Relaxed structures from a DFT study of P on Se's site in ZnSe (F-43m)

They can include metastable forms and reference structures, such as a clean host or a free molecule. Learned potentials proposed many of the starting structures, and made any amorphous part.

A periodic cell (PSe127Zn128, charge +1), relaxed in HSE06:
256
Lattice="-11.4021 11.4021 11.4021 11.4021 -11.4021 11.4021 11.4021 11.4021 -11.4021" pbc="T T T"
Zn 8.592 11.401 -8.573
Se 12.817 9.933 -7.144
Zn 8.54 14.254 -5.706
Zn 5.692 17.101 -5.693
Zn 8.214 8.834 -5.418
Se 7.083 7.082 -4.26
Se 12.817 7.109 -4.32
Se 9.991 9.969 -4.283
Se 7.118 12.82 -4.281
Se 4.264 15.683 -4.257
Se 15.74 4.276 -4.235
Zn 5.698 2.854 -2.855
Zn 8.592 5.68 -2.851
Zn 14.258 5.695 -2.868
Zn 11.411 8.503 -2.852
Zn 17.142 2.839 -2.818
Zn 5.656 8.549 -2.82
Zn 2.845 11.419 -2.833
Zn 8.543 11.415 -2.837
Zn 5.695 14.255 -2.845
Zn 2.833 17.103 -2.813
Se 4.282 1.432 -1.429
Se 9.979 1.442 -1.443
Se 15.684 1.421 -1.419
Se 21.381 1.407 -1.409
Se 1.412 4.267 -1.409
Se 7.131 4.285 -1.442
Se 12.83 4.279 -1.439
Se 4.252 7.122 -1.41
Se 9.975 7.12 -1.425
Se 15.677 7.123 -1.436
Se 1.415 10.003 -1.403
Se 7.118 9.971 -1.433
Se 12.821 9.959 -1.446
Se 4.267 12.84 -1.413
Se 9.982 12.818 -1.434
Se 1.382 15.721 -1.351
Zn 5.739 0.033 -0.011
Zn 11.394 0.015 -0.01
Zn 17.1 -0.004 0.004
Zn 2.852 2.843 0.003
Zn 8.562 2.865 -0.011
Zn 14.254 2.853 -0.008
Zn -0.003 5.701 0.014
Zn 5.702 5.698 -0.002
Zn 11.411 5.693 0
Zn 17.101 5.699 -0.002
Zn 8.54 8.547 0.001
Zn 14.244 8.535 -0.012
Zn 2.841 8.567 0.015
Zn 5.695 11.408 0.003
Zn 11.394 11.378 -0.011
Zn 2.84 14.269 0.017
Zn 0.01 22.785 0.003
Zn 0.016 11.418 0.061
Zn 0.027 17.192 0.16
Se 4.338 -1.385 1.426
Se 9.977 -1.413 1.419
Se 15.64 -1.408 1.42
Se 1.428 1.412 1.429
Se 7.148 1.449 1.424
Se 12.814 1.442 1.417
Se 18.533 1.408 1.434
Se -1.427 4.273 1.436
Se 4.277 4.272 1.422
Se 9.975 4.286 1.422
Se 15.679 4.273 1.422
Se 1.426 7.128 1.43
Se 7.116 7.127 1.423
Se 12.828 7.119 1.423
Se -1.426 9.977 1.431
Se 4.264 9.996 1.43
Se 9.977 9.96 1.418
Se 7.146 12.812 1.417
Se 4.33 15.662 1.409
Se 1.667 18.582 1.354
Se -1.405 21.333 1.433
Se 1.382 12.902 1.468
P -1.118 16.284 2.031
Zn 0.147 19.893 2.714
Zn 5.74 -2.836 2.847
Zn 2.855 -0.017 2.844
Zn 8.563 0.015 2.848
Zn 14.221 0.018 2.85
Zn 5.699 2.848 2.848
Zn 17.104 2.849 2.847
Zn 0.009 2.85 2.842
Zn 2.857 5.701 2.849
Zn 8.543 5.702 2.849
Zn 11.395 8.534 2.849
Zn 5.692 8.56 2.848
Zn 8.56 11.388 2.85
Zn 5.735 14.24 2.85
Zn 11.388 -2.839 2.852
Zn 11.399 2.865 2.85
Zn 14.259 5.699 2.851
Zn 0.008 8.552 2.857
Zn -2.81 11.398 2.875
Zn 2.833 11.439 2.85
Zn 0.028 14.413 2.939
Zn 2.961 17.106 2.853
Se -1.116 17.958 3.706
Se 18.485 -1.409 4.231
Se 4.338 -4.259 4.292
Se 9.977 -4.272 4.279
Se 15.616 -4.27 4.281
Se 7.149 -1.409 4.282
Se 12.808 -1.407 4.283
Se -1.427 1.426 4.269
Se 4.275 1.415 4.272
Se 9.979 1.441 4.281
Se 15.654 1.441 4.271
Se 1.426 4.274 4.268
Se 7.12 4.277 4.277
Se 12.828 4.281 4.277
Se 18.518 4.274 4.277
Se -1.428 7.128 4.263
Se 4.276 7.129 4.275
Se 9.974 7.114 4.277
Se 1.428 9.989 4.269
Se 7.147 9.952 4.274
Se 12.809 9.954 4.285
Se 4.337 12.786 4.271
Se 9.976 12.814 4.28
Se -1.399 12.86 4.264
Se 1.667 15.606 4.33
Zn 0.146 16.966 5.64
Zn 5.74 -5.704 5.716
Zn 11.388 -5.699 5.713
Zn 2.873 -2.862 5.69
Zn 8.56 -2.846 5.706
Zn 14.21 -2.831 5.721
Zn 0.009 -0.002 5.653
Zn 5.705 -0.001 5.698
Zn 11.397 0.027 5.714
Zn 17.059 0.031 5.699
Zn 2.842 2.839 5.684
Zn 8.546 2.857 5.699
Zn 14.243 2.866 5.716
Zn -0.007 5.7 5.683
Zn 5.701 5.706 5.698
Zn 11.41 5.707 5.701
Zn 8.562 8.538 5.709
Zn 14.253 8.544 5.709
Zn -2.841 8.56 5.687
Zn 2.851 8.559 5.694
Zn 0.012 11.417 5.694
Zn 5.738 11.369 5.708
Zn 11.393 11.387 5.709
Zn -2.842 14.234 5.693
Zn 8.559 14.243 5.709
Zn 2.992 14.173 5.775
Se 9.977 -7.133 7.139
Se 15.64 -7.131 7.144
Se 7.149 -4.269 7.142
Se 12.808 -4.269 7.144
Se 4.281 -1.43 7.122
Se 9.985 -1.417 7.134
Se 15.665 -1.42 7.132
Se 1.419 1.404 7.108
Se 7.123 1.433 7.134
Se -1.425 4.269 7.109
Se 4.252 4.281 7.108
Se 9.976 4.281 7.126
Se -4.256 7.124 7.102
Se 1.407 7.135 7.103
Se 7.128 7.119 7.139
Se 12.83 7.12 7.138
Se -7.122 9.977 7.122
Se -1.423 9.992 7.11
Se 4.28 9.972 7.126
Se 9.979 9.96 7.142
Se -4.282 12.835 7.119
Se 1.448 12.819 7.133
Se 7.14 12.815 7.137
Se -1.405 15.686 7.08
Se 12.818 1.447 7.153
Zn 2.847 -0.014 8.537
Zn 8.549 -0.014 8.538
Zn -0.008 2.839 8.528
Zn 5.657 2.852 8.517
Zn -2.842 5.701 8.537
Zn 2.809 5.699 8.523
Zn 8.592 5.726 8.548
Zn -5.664 8.558 8.519
Zn -0.009 8.56 8.537
Zn 5.698 8.552 8.55
Zn -2.845 11.411 8.54
Zn 0.01 14.256 8.533
Zn 11.394 -8.561 8.566
Zn 8.563 -5.703 8.566
Zn 14.221 -5.702 8.569
Zn 5.705 -2.854 8.55
Zn 11.397 -2.837 8.578
Zn 11.419 2.912 8.568
Zn 11.414 8.545 8.566
Zn 2.858 11.392 8.561
Zn 8.557 11.391 8.56
Se -7.065 7.122 9.935
Se 4.221 7.139 9.941
Se 7.148 -7.128 10.001
Se 9.979 -4.271 9.993
Se 7.123 -1.418 9.984
Se 4.265 1.42 9.972
Se 9.991 1.433 9.984
Se -4.256 4.267 9.961
Se 1.405 4.268 9.959
Se 7.079 4.321 9.957
Se -1.426 7.13 9.963
Se 10.003 7.115 10.009
Se -9.954 9.984 9.968
Se -4.262 9.987 9.964
Se 1.409 9.983 9.971
Se 7.121 9.969 9.984
Zn 8.202 2.555 11.106
Zn -8.41 8.625 11.323
Zn 8.562 -8.563 11.417
Zn 8.546 -2.853 11.409
Zn 5.657 -0.035 11.403
Zn -2.845 2.845 11.397
Zn 2.809 2.831 11.383
Zn -5.667 5.7 11.389
Zn -0.016 5.699 11.39
Zn 5.584 5.716 11.377
Zn 8.56 8.543 11.384
Zn -2.843 8.56 11.392
Zn 2.818 8.56 11.397
Se 7.12 -4.275 12.828
Se 4.252 -1.443 12.833
Se 1.405 1.408 12.82
Se -1.425 4.271 12.822
Se 4.22 4.267 12.818
Se -4.256 7.13 12.822
Se 1.401 7.132 12.821
Se 7.002 7.168 12.766
Se 7.08 1.405 12.872
Zn 8.122 5.444 13.996
Zn 2.796 5.697 14.249
Zn 8.544 -5.703 14.253
Zn 5.701 -2.853 14.258
Zn 2.809 -0.028 14.251
Zn -0.016 2.838 14.251
Zn 5.583 2.826 14.267
Zn -2.843 5.701 14.252
Zn 5.606 8.547 14.252
Se 4.276 -4.277 15.681
Se 7.128 -1.412 15.67
Se 4.221 1.389 15.691
Se 7.002 4.214 15.72
Se -4.256 4.27 15.682
Se 1.401 4.27 15.683
Zn 5.698 -0.002 17.103
Zn 2.818 2.846 17.111
Zn 5.605 5.701 17.099
Se 1.409 1.419 18.534
Zn 2.858 0.01 19.943

A periodic cell (PSe127Zn128, net moment 1 μB), relaxed in HSE06:
256
Lattice="-11.4021 11.4021 11.4021 11.4021 -11.4021 11.4021 11.4021 11.4021 -11.4021" pbc="T T T"
Se 9.979 9.976 -9.974
Zn 11.405 8.549 -8.548
Zn 8.568 11.396 -8.529
Se 9.977 7.125 -7.126
Se 7.124 9.974 -7.124
Zn 11.402 5.699 -5.7
Zn 8.552 8.55 -5.698
Zn 5.701 11.403 -5.698
Zn 11.404 11.398 -5.697
Zn 8.549 14.251 -5.71
Zn 5.696 17.106 -5.697
Se 9.976 4.275 -4.276
Se 15.688 4.276 -4.265
Se 7.125 7.125 -4.275
Se 12.827 7.124 -4.274
Se 4.275 9.977 -4.276
Se 9.976 9.973 -4.272
Se 7.126 12.828 -4.275
Se 4.271 15.678 -4.272
Zn 5.701 2.85 -2.851
Zn 2.854 5.704 -2.855
Zn 8.55 11.402 -2.85
Zn 5.7 14.252 -2.851
Zn 17.116 2.856 -2.837
Zn 8.55 5.7 -2.85
Zn 14.251 5.701 -2.848
Zn 11.401 8.549 -2.848
Zn 5.7 8.552 -2.849
Zn 2.85 11.402 -2.849
Zn 2.847 17.103 -2.848
Se 4.276 1.425 -1.425
Se 15.686 1.433 -1.418
Se 1.434 4.285 -1.432
Se 7.125 4.276 -1.425
Se 12.825 4.274 -1.425
Se 4.276 7.127 -1.425
Se 9.975 7.125 -1.424
Se 1.425 9.978 -1.425
Se 7.125 9.977 -1.424
Se 4.275 12.827 -1.424
Se 1.423 15.677 -1.424
Zn 0.022 -0.006 0.017
Zn 5.701 0 -0.001
Zn 17.115 0.012 0.006
Zn 2.842 2.849 -0.003
Zn 8.55 2.849 -0.002
Zn 19.943 2.839 -0.006
Zn 14.25 2.855 0.005
Zn 5.697 5.699 0.002
Zn 11.4 5.701 0.001
Zn 2.833 8.535 0
Zn 8.549 8.551 0.001
Zn -0.003 11.399 0.002
Zn 5.694 11.396 0.001
Zn 2.849 14.251 0.001
Zn 8.549 14.251 -0.001
Zn -0.001 17.102 0.001
Se 9.976 -1.425 1.424
Se 15.687 -1.416 1.425
Se 1.435 1.418 1.433
Se 7.125 1.426 1.425
Se 12.825 1.426 1.424
Se 4.27 4.275 1.424
Se 9.974 4.276 1.426
Se 15.676 4.279 1.428
Se 1.397 7.099 1.406
Se 7.124 7.127 1.427
Se 12.825 7.127 1.426
Se 4.265 9.967 1.424
Se 9.975 9.977 1.425
Se 1.425 12.826 1.427
Se 7.122 12.824 1.424
Se -1.426 15.676 1.426
Se 4.275 15.677 1.425
Se 1.425 18.527 1.426
Se 18.549 1.446 1.453
P -1.375 4.328 1.475
Zn 11.402 -2.85 2.849
Zn 8.55 0.001 2.849
Zn -0.084 2.858 2.766
Zn 5.697 2.853 2.848
Zn 2.828 5.695 2.844
Zn -0.007 8.53 2.844
Zn -2.849 11.399 2.848
Zn 8.549 11.402 2.85
Zn 5.7 14.251 2.85
Zn 17.105 -2.852 2.85
Zn 2.854 -0.005 2.853
Zn 14.25 0.003 2.85
Zn 11.4 2.852 2.85
Zn 17.096 2.868 2.874
Zn 8.549 5.703 2.853
Zn 14.25 5.705 2.854
Zn 5.694 8.549 2.851
Zn 11.4 8.553 2.851
Zn 2.847 11.396 2.851
Zn 0.002 14.251 2.853
Zn -2.85 17.102 2.85
Zn 2.851 17.102 2.851
Se 1.394 4.257 4.244
Se -1.445 7.097 4.245
Se 4.277 -4.278 4.277
Se 9.976 -4.275 4.274
Se 15.678 -4.275 4.273
Se 1.428 -1.429 4.279
Se 7.125 -1.425 4.275
Se 12.827 -1.424 4.273
Se -1.418 1.418 4.285
Se 4.276 1.426 4.275
Se 9.975 1.427 4.274
Se 15.674 1.424 4.278
Se -4.284 4.285 4.285
Se 7.124 4.278 4.276
Se 12.825 4.276 4.276
Se 4.264 7.121 4.27
Se 9.974 7.131 4.28
Se -4.276 9.978 4.276
Se 1.419 9.966 4.27
Se 7.123 9.978 4.278
Se -1.424 12.826 4.276
Se 4.276 12.825 4.278
Se -4.275 15.677 4.274
Se 1.429 15.676 4.28
Zn 5.703 -5.701 5.701
Zn 11.405 -5.698 5.699
Zn 2.852 -2.853 5.703
Zn 8.552 -2.848 5.7
Zn 14.253 -2.849 5.699
Zn 5.7 0.001 5.701
Zn 11.401 0.002 5.699
Zn 2.831 2.85 5.682
Zn 8.549 2.852 5.7
Zn 14.25 2.852 5.704
Zn -0.007 5.695 5.678
Zn 5.694 5.702 5.698
Zn 11.4 5.702 5.702
Zn -2.852 8.534 5.683
Zn 2.847 8.549 5.698
Zn 8.549 8.557 5.707
Zn -5.701 11.402 5.701
Zn 0 11.396 5.698
Zn 5.703 11.405 5.706
Zn -2.85 14.251 5.7
Zn 2.856 14.251 5.707
Zn -5.7 17.103 5.699
Se 9.979 -7.123 7.126
Se 7.125 -4.274 7.125
Se 12.83 -4.272 7.122
Se 4.275 -1.425 7.126
Se 9.976 -1.421 7.123
Se 1.424 1.426 7.127
Se 7.125 1.427 7.126
Se 12.826 1.425 7.127
Se -1.427 4.275 7.121
Se 4.264 4.274 7.115
Se 9.975 4.276 7.126
Se -4.276 7.126 7.127
Se 1.418 7.12 7.115
Se 7.122 7.129 7.127
Se 12.824 7.127 7.128
Se -7.127 9.977 7.126
Se -1.428 9.966 7.115
Se 4.276 9.978 7.127
Se 9.976 9.987 7.137
Se -4.275 12.827 7.126
Se 1.427 12.824 7.127
Se 7.133 12.835 7.136
Se -7.123 15.678 7.123
Zn 11.424 -8.533 8.547
Zn 8.569 -5.678 8.547
Zn 11.404 -2.846 8.548
Zn -0.003 2.853 8.547
Zn 5.693 2.852 8.544
Zn -2.849 5.699 8.547
Zn 2.846 5.702 8.545
Zn 0 8.548 8.545
Zn -2.85 11.395 8.545
Zn 5.701 -2.847 8.552
Zn 2.85 0.002 8.551
Zn 8.55 0.001 8.551
Zn 11.4 2.85 8.552
Zn 8.548 5.7 8.551
Zn -5.7 8.552 8.551
Zn 5.703 8.557 8.554
Zn 11.401 8.551 8.554
Zn -8.549 11.403 8.552
Zn 2.855 11.405 8.554
Zn 8.556 11.415 8.565
Zn -0.002 14.25 8.551
Se 10.002 -9.953 10.001
Se 7.149 -7.1 10.001
Se 4.273 -4.273 9.976
Se 9.985 -4.266 9.97
Se 1.424 -1.424 9.976
Se 7.125 -1.424 9.977
Se -1.426 1.426 9.976
Se 4.274 1.427 9.976
Se 9.976 1.425 9.978
Se -4.276 4.276 9.976
Se 1.424 4.278 9.975
Se 7.122 4.275 9.973
Se -7.126 7.125 9.976
Se -1.424 7.126 9.974
Se 4.275 7.128 9.973
Se 9.974 7.125 9.977
Se -9.975 9.974 9.975
Se -4.275 9.976 9.976
Se 1.427 9.977 9.973
Se 7.133 9.986 9.984
Se -1.427 12.824 9.973
Zn 11.32 -5.782 11.414
Zn 5.695 -5.678 11.42
Zn 8.549 -2.858 11.4
Zn 2.848 -2.848 11.403
Zn -0.002 0.001 11.401
Zn 5.7 0.001 11.401
Zn 8.549 2.85 11.4
Zn 2.848 2.852 11.4
Zn -5.701 5.7 11.401
Zn 0.001 5.703 11.4
Zn 5.699 5.7 11.4
Zn -8.549 8.55 11.403
Zn 8.556 8.55 11.407
Zn -2.85 8.55 11.4
Zn 2.855 8.557 11.4
Zn -0.002 11.401 11.4
Se 7.118 -4.265 12.835
Se 4.271 -1.421 12.827
Se 9.975 -1.43 12.826
Se 1.423 1.427 12.826
Se 7.126 1.425 12.827
Se -1.426 4.276 12.825
Se 4.275 4.276 12.826
Se -4.275 7.125 12.826
Se 1.429 7.131 12.825
Se 7.126 7.125 12.826
Se -7.123 9.973 12.827
Zn 8.559 -5.783 14.169
Zn 5.696 -2.846 14.255
Zn 2.847 0.003 14.252
Zn 5.701 2.85 14.251
Zn -0.001 2.852 14.251
Zn -2.85 5.701 14.251
Zn 2.85 5.702 14.251
Zn -5.699 8.549 14.252
Se 4.271 -4.272 15.681
Se 1.422 -1.423 15.679
Se -1.428 1.426 15.677
Se 4.275 1.425 15.677
Se -4.276 4.274 15.677
Se 1.425 4.276 15.677
Zn 2.847 -2.849 17.105
Zn -0.001 0.003 17.103
Zn -2.846 2.856 17.102
Zn 2.852 2.852 17.102
Se 1.426 1.424 18.527

A periodic cell (PSe127Zn128, charge -1), relaxed in HSE06:
256
Lattice="-11.4021 11.4021 11.4021 11.4021 -11.4021 11.4021 11.4021 11.4021 -11.4021" pbc="T T T"
Se 9.976 9.987 -9.976
Zn 11.398 8.564 -8.555
Zn 8.55 11.43 -8.55
Se 9.977 7.129 -7.127
Se 7.127 9.979 -7.127
Zn 5.7 5.7 -5.7
Zn 11.401 5.704 -5.702
Zn 8.549 8.557 -5.702
Zn 5.702 11.404 -5.702
Zn 8.55 14.251 -5.728
Se 4.276 4.277 -4.277
Se 9.976 4.276 -4.275
Se 15.676 4.275 -4.277
Se 7.126 7.127 -4.276
Se 12.827 7.126 -4.275
Se 4.275 9.977 -4.275
Se 9.978 9.976 -4.274
Se 7.127 12.829 -4.277
Se 4.274 15.679 -4.274
Zn 11.401 8.553 -2.851
Zn 8.549 11.404 -2.855
Zn 5.702 14.251 -2.855
Zn 2.851 17.102 -2.851
Zn 5.695 2.849 -2.849
Zn 11.404 2.851 -2.849
Zn 17.113 2.861 -2.84
Zn 2.839 5.691 -2.839
Zn 8.549 5.701 -2.849
Zn 14.257 5.703 -2.849
Zn 5.697 8.549 -2.848
Zn 2.848 11.399 -2.848
Se 4.273 1.427 -1.424
Se 9.976 1.427 -1.424
Se 15.678 1.425 -1.426
Se 21.366 1.43 -1.42
Se 1.42 4.288 -1.42
Se 7.123 4.277 -1.424
Se 12.829 4.276 -1.424
Se 18.532 4.264 -1.421
Se 4.274 7.127 -1.426
Se 9.976 7.125 -1.424
Se 1.426 9.976 -1.426
Se 7.126 9.977 -1.425
Se 4.276 12.828 -1.425
Se 1.424 15.678 -1.424
Zn 0.001 0.028 -0.001
Zn 5.696 0.002 -0.001
Zn 11.404 0.001 0.001
Zn 17.113 0.011 0.01
Zn 2.822 2.849 -0.001
Zn 8.548 2.851 0.001
Zn 14.265 2.855 0.004
Zn 5.688 5.697 0.004
Zn 11.405 5.701 0.001
Zn 2.839 8.541 0.01
Zn 8.549 8.551 0.001
Zn -0.004 11.39 0.004
Zn 5.7 11.402 0.001
Zn 2.849 14.25 0.001
Zn -0.001 17.106 0.001
Zn -0.097 5.605 0.097
Se 4.276 -1.426 1.427
Se 9.976 -1.425 1.426
Se 15.676 -1.426 1.424
Se 1.42 1.43 1.438
Se 7.123 1.426 1.426
Se 12.829 1.427 1.425
Se 18.532 1.43 1.413
P -1.426 4.276 1.426
Se 4.265 4.276 1.426
Se 9.976 4.276 1.426
Se 15.687 4.276 1.426
Se 1.42 7.122 1.413
Se 7.123 7.125 1.425
Se 12.829 7.125 1.426
Se -1.426 9.967 1.426
Se 4.276 9.978 1.424
Se 9.976 9.977 1.426
Se 1.424 12.825 1.425
Se 7.127 12.829 1.426
Se -1.426 15.678 1.426
Se 4.275 15.678 1.426
Se 1.424 18.531 1.426
Zn 5.7 -2.85 2.85
Zn 2.839 0.011 2.841
Zn -0.097 2.947 2.754
Zn 5.688 2.855 2.847
Zn -2.754 5.605 2.754
Zn 14.265 5.697 2.847
Zn -2.847 11.39 2.847
Zn 11.401 -2.851 2.853
Zn 17.104 -2.845 2.853
Zn 8.549 0.001 2.85
Zn 14.257 0.002 2.853
Zn 17.13 2.849 2.852
Zn 11.405 2.851 2.851
Zn 2.822 5.703 2.853
Zn 8.548 5.701 2.85
Zn 0.001 8.524 2.852
Zn 5.696 8.55 2.853
Zn 11.404 8.551 2.85
Zn 2.849 11.397 2.853
Zn 8.552 11.403 2.853
Zn -0.001 14.25 2.851
Zn 5.702 14.254 2.853
Zn -2.851 17.106 2.85
Zn 2.849 17.106 2.85
Se 4.276 -4.276 4.276
Se 9.977 -4.277 4.279
Se 15.678 -4.275 4.276
Se 1.426 -1.424 4.277
Se 7.126 -1.425 4.276
Se 12.827 -1.425 4.276
Se -1.413 1.43 4.272
Se 4.274 1.425 4.277
Se 9.976 1.427 4.275
Se 15.679 1.427 4.275
Se -4.272 4.288 4.272
Se 1.42 4.263 4.272
Se 7.123 4.275 4.275
Se 12.829 4.277 4.275
Se -1.438 7.122 4.272
Se 4.273 7.125 4.275
Se 9.976 7.125 4.275
Se -4.277 9.976 4.277
Se 1.424 9.975 4.275
Se 7.126 9.977 4.276
Se -1.426 12.825 4.275
Se 4.275 12.827 4.276
Se -4.275 15.678 4.275
Se 1.424 15.678 4.275
Zn 5.702 -5.699 5.706
Zn 11.398 -5.705 5.714
Zn 8.549 -2.852 5.706
Zn 14.25 -2.853 5.705
Zn 2.848 -2.847 5.699
Zn -0.01 0.011 5.691
Zn 5.697 0.003 5.699
Zn 11.401 -0.001 5.702
Zn 14.257 2.849 5.7
Zn 2.839 2.861 5.691
Zn 8.549 2.852 5.7
Zn -5.691 5.691 5.691
Zn 0.001 5.703 5.674
Zn 5.695 5.703 5.7
Zn 11.404 5.701 5.7
Zn -2.841 8.541 5.691
Zn 2.849 8.551 5.7
Zn 8.552 8.553 5.702
Zn -5.699 11.399 5.699
Zn 0.001 11.397 5.7
Zn 5.703 11.405 5.705
Zn -2.85 14.25 5.7
Zn 2.851 14.254 5.702
Se 9.976 -7.126 7.137
Se 7.127 -4.277 7.128
Se 12.828 -4.275 7.128
Se 4.275 -1.425 7.126
Se 9.978 -1.424 7.126
Se 1.426 1.425 7.126
Se 7.126 1.425 7.127
Se 12.827 1.426 7.126
Se -1.426 4.276 7.117
Se 4.276 4.275 7.128
Se 9.976 4.276 7.127
Se -4.277 7.127 7.126
Se 1.424 7.125 7.125
Se 7.126 7.126 7.126
Se 12.826 7.127 7.127
Se -7.127 9.977 7.127
Se -1.427 9.978 7.128
Se 4.275 9.977 7.127
Se 9.975 9.976 7.126
Se -4.277 12.828 7.127
Se 1.424 12.827 7.126
Se 7.125 12.827 7.128
Zn 2.848 0.003 8.549
Zn -0.004 2.855 8.54
Zn -2.847 5.697 8.539
Zn 2.849 5.703 8.547
Zn -5.699 8.549 8.548
Zn 0.001 8.551 8.547
Zn 11.403 -8.553 8.58
Zn 8.549 -5.699 8.58
Zn 5.702 -2.851 8.553
Zn 11.392 -2.861 8.563
Zn 8.549 -0.005 8.553
Zn 11.401 2.848 8.553
Zn 5.7 2.852 8.551
Zn 8.552 5.704 8.553
Zn 5.703 8.555 8.554
Zn 11.403 8.557 8.553
Zn -8.553 11.403 8.553
Zn -2.85 11.402 8.551
Zn 2.853 11.405 8.554
Zn 8.561 11.413 8.563
Se 4.277 -4.277 9.978
Se 9.989 -4.28 9.982
Se 1.425 -1.425 9.978
Se 7.127 -1.427 9.978
Se -1.425 1.427 9.975
Se 4.276 1.425 9.978
Se 9.977 1.423 9.978
Se -4.275 4.277 9.975
Se 1.424 4.276 9.975
Se 7.127 4.276 9.978
Se -7.127 7.127 9.978
Se -1.426 7.126 9.975
Se 4.275 7.126 9.977
Se 9.976 7.129 9.978
Se -9.978 9.979 9.978
Se -4.277 9.977 9.978
Se 1.424 9.977 9.977
Se 7.125 9.978 9.976
Zn 5.728 -5.699 11.401
Zn 2.855 -2.852 11.401
Zn 8.55 -2.878 11.401
Zn -0.001 0.001 11.4
Zn 5.702 -0.005 11.401
Zn 8.551 2.848 11.403
Zn -2.851 2.851 11.399
Zn 2.849 2.851 11.4
Zn -5.701 5.7 11.4
Zn -0.001 5.701 11.399
Zn 5.702 5.704 11.403
Zn -8.553 8.557 11.401
Zn -2.85 8.551 11.4
Zn 2.851 8.553 11.403
Zn 8.555 8.564 11.406
Zn 8.648 -8.455 11.499
Se 7.13 -4.28 12.84
Se 4.274 -1.424 12.829
Se 1.424 1.427 12.828
Se 7.127 1.423 12.828
Se -1.426 4.276 12.828
Se 4.275 4.276 12.828
Se -4.275 7.125 12.828
Se 1.424 7.125 12.828
Se 7.127 7.129 12.827
Zn 5.711 -2.861 14.243
Zn 2.851 -0.001 14.252
Zn 5.702 2.848 14.252
Zn -0.001 2.851 14.256
Zn -2.851 5.701 14.256
Zn 2.849 5.701 14.256
Se 4.276 -4.275 15.679
Se 1.424 -1.425 15.679
Se -1.426 1.427 15.681
Se 4.275 1.426 15.679
Se -4.275 4.276 15.681
Se 1.424 4.277 15.681
Zn 2.853 -2.853 17.101
Zn 0.001 0.002 17.109
Zn 2.849 2.849 17.109
Zn -2.847 2.855 17.116
Se 1.424 1.427 18.531
